Crystal & Space group & Case & Theory & Remark & Result \\
\hline
α-cristobalite SiO2(101) with 4.9 single silanols per nm² & - & etch step (*O)3Si(CF3) + HF(g) → (*O)2SiF(CF3) + *OH (HF breaking the Si-O back bond), 1.63 nm² cell & HSE06-D3(BJ)//r²SCAN+rVV10 with a CCSD(T) cluster correction & not checked against measurements & adsorption energy before reaction (negative if bound) -0.47 eV; reaction energy (from the separated reactants to the product) -0.25 eV \\
cyclo[CH2CH2CH2CH2CH2]* → cyclo[CH2CH2CH2CH2CH]* + H* on the Si-terminated (110) surface of Mo3Si & - & - & rev-vdW-DF2 & not checked against measurements & reaction energy (each species adsorbed separately) 0.12 eV \\
wurtzite Al0.67Sc0.33N(0001) capacitor with short-circuited Al(111) electrodes & - & 12 cation layers, ordered zigzag chains of the minority cation, mismatch taken up by straining the fcc Al, abrupt interfaces, no domain walls & PBEsol with a finer k-mesh on r²SCAN+rVV10 geometries & the same calculation in r2SCAN+rVV10 missed its lab check; an electrode reconstructed; includes any change in the interface's bonding & change in the electron barrier on polarization switching (pointing away from the electrode minus toward it) -0.18 eV \\
m-ZrO2(-111) hydroxylated with 4.5 bridging OH nm⁻² & - & reaction [C4H10O3P]H* + MoO2Cl2 → [C4H10O3P]MoO2Cl* + HCl at a full inhibitor layer of butylphosphonic acid (bound by BuPO3H2 + OH* → PC4H10O3* + H2O; 4.5 per nm²), supercell area of 1.33 nm² & r²SCAN+rVV10 & not checked against measurements; a chelated product may be lower; the reference layer relaxed to a lower form; the separated products may be too high & reaction energy (from the separated reactants to the separated products) 0.26 eV \\
Si(001)-(2×1):H & - & reaction GeH2(g) + H* → GeH3* (insertion in a surface bond) at a surface Si atom, surface supercell of 2.36 nm² & rev-vdW-DF2//r²SCAN+rVV10 & not checked against measurements & activation barrier (from the adsorbed state) 0.24 eV; transition-state energy (relative to the separated reactants) -0.71 eV; reverse barrier 1.28 eV \\
the aqueous cleavage of the Si-As bond of Si(OH)3-AsH2 (a cluster model of arsenic-doped silicon) by OH⁻ & - & 3 further explicit waters, etchant at 1 mol/L, associative path & PBE0-D3(BJ)/SMD//B3LYP-D4 & this method missed its lab check & Gibbs energy of the reactant complex relative to the separated reactants (25 °C) -16.0 kJ/mol; Gibbs energy of the first transition state relative to the separated reactants (Si-O forms and H transfer, 25 °C) 45.9 kJ/mol; Gibbs energy of the first intermediate relative to the separated reactants (adduct, 25 °C) 9.4 kJ/mol; Gibbs energy of the second intermediate relative to the separated reactants (with the bond broken and a new group on the center, 25 °C) -40.9 kJ/mol; Gibbs energy of the third transition state relative to the separated reactants (H transfer, 25 °C) -26.6 kJ/mol; Gibbs energy of the product complex relative to the separated reactants (25 °C) -74.8 kJ/mol \\
O-site N dopant in low-density a-InGaZnO4 (5.53 g/cc) & - & O site, first-shell In at 2.13, 2.16, 2.22 and 2.34 Å in the undefected cell & HSE06 & a learned potential made the glass; not checked against measurements, and a related check on crystals missed; the RPA puts such levels lower in energy; one site in one model & transition level below conduction band (+1/-1) 0.94 eV \\
GaAs & F-43m & slip by 1/2[1-10] on (111), in the shuffle set, with 10×10²⁰ free electrons per cm³ & r²SCAN & not checked against measurements & unstable stacking fault energy (relaxed only along the normal) 1009 mJ/m²; fraction of the slip at the energy's maximum (relaxed only along the normal) 0.5; greatest restoring stress (relaxed only along the normal) 7.96 GPa \\